First-principles data

diamond (C), doped with 10^20.15 cm⁻³ B, grown at 1700 °C by HSE (25% exact exchange, 33% in cubic BN) defect energies in mass action → decimal logarithm of the hole number density per cubic centimetre 19.13, log₁₀ solid solubility (cm⁻³) 19.82, thermodynamic supersaturation 0.261 eV
zinc-doped GaSb with a dopant concentration of 10^18.16 cm⁻³, grown at 400 °C and anion share 0.62 by HSE (33% exact exchange) defect energies in mass action → decimal logarithm of the hole number density per cubic centimetre 18.16, log₁₀ solid solubility (cm⁻³) 20.28, thermodynamic supersaturation -0.705 eV
GaAs with 10% GaP, doped with 10^16.2 cm⁻³ Zn, grown at 800 °C with anion share 0.9 by our DFT code (r2SCAN) → decimal logarithm of the hole number density per cubic centimetre 16.16, log₁₀(compensating charge density/cm⁻³) 15.09, log₁₀ solid solubility (cm⁻³) 20.63, thermodynamic supersaturation -1.36 eV
SnSe co-doped with 10^18.63 cm⁻³ Na and 10^19.4 cm⁻³ Pb and grown at 290 °C with an anion share of 1 by VASP (PBEsol with hybrid band edges) → decimal logarithm of the hole number density per cubic centimetre 18.63, acceptor ionisation energy 0.00163 eV, thermodynamic supersaturation -0.175 eV
copper-doped CdTe with a dopant concentration of 10^18.5 cm⁻³, grown at 700 °C and anion share 0.9 by VASP (PBEsol with hybrid band edges) → decimal logarithm of the hole number density per cubic centimetre 17.21, acceptor ionisation energy 0.143 eV, log₁₀(compensating charge density/cm⁻³) 17.72, thermodynamic supersaturation -0.111 eV
solid solution of 20 mol% GaP in GaAs, Be-doped at a level of 10^19.3 cm⁻³, grown under hydrogen (10^−1 bar, 1000 °C, anion share 0.57) and thermally annealed at 550 °C by our DFT code (r2SCAN) → decimal logarithm of the hole number density per cubic centimetre 19.30, thermodynamic supersaturation -0.830 eV
CuInSe₂:Li ([Li] = 10^18.6 cm⁻³, growth temperature 950 °C, anion share 0.8, Cu share 0.5) by VASP (PBEsol) → decimal logarithm of the hole number density per cubic centimetre 20.85, log₁₀(compensating charge density/cm⁻³) 20.24, thermodynamic supersaturation -0.818 eV
cadmium-doped GaSe with a dopant concentration of 10^17.55 cm⁻³, grown at 800 °C and anion share 1 by HSE06 defect energies in mass action → decimal logarithm of the hole number density per cubic centimetre 16.12, log₁₀(compensating charge density/cm⁻³) 14.85
solid solution of 30 mol% GaAs in GaSb, Ge-doped at a level of 10^19.35 cm⁻³, grown under hydrogen (10^−1 bar, 500 °C, anion share 0.6) and thermally annealed at 400 °C by VASP (PBEsol) → decimal logarithm of the hole number density per cubic centimetre 19.35, acceptor ionisation energy 0.0157 eV, log₁₀ solid solubility (cm⁻³) 20.07, thermodynamic supersaturation -0.241 eV
zinc-doped InP with a dopant concentration of 10^16.72 cm⁻³, grown at 850 °C and anion share 0.55 by our DFT code (r2SCAN) → decimal logarithm of the hole number density per cubic centimetre 16.71, acceptor ionisation energy 0.0331 eV, log₁₀ solid solubility (cm⁻³) 19.58, thermodynamic supersaturation -0.973 eV
zinc-doped GaAs with a dopant concentration of 10^19.2 cm⁻³, grown at 850 °C and anion share 0.48 by VASP (PBEsol with hybrid band edges) → decimal logarithm of the hole number density per cubic centimetre 19.20, log₁₀ solid solubility (cm⁻³) 19.98, thermodynamic supersaturation -0.350 eV
silicon alloyed with 10% germanium and grown at 800 °C with 10^19.25 gallium atoms per cubic centimeter by HSE with exchange set by host (25% Si, 33% Ge) → decimal logarithm of the hole number density per cubic centimetre 19.25, thermodynamic supersaturation -0.0773 eV